Task: estimate the the study of a defect (r2SCAN, against HSE06's band edges, with one trapped carrier's self-interaction removed) result for Li incorporated on the Mg sublattice in Mg₃B₂N₄ (C222).
Answer: dopant's formation energy in mid-gap 1.39 eV

Task: estimate the the study of a defect (r2SCAN, against HSE06's band edges) result for Na incorporated on the Ca sublattice in Ba₃Ca₄H₁₂Cl₂ (P6̄).
Answer: dopant's formation energy in mid-gap 0.74 eV